Crystal; Case; Functional; Lowest optical phonon frequency at Γ (imaginary shown as negative) [cm-1]
fluorite-type platinum dialuminide; uniaxially strained by +2.4% along [111], zero transverse strain; rVV10+SOC; 209.2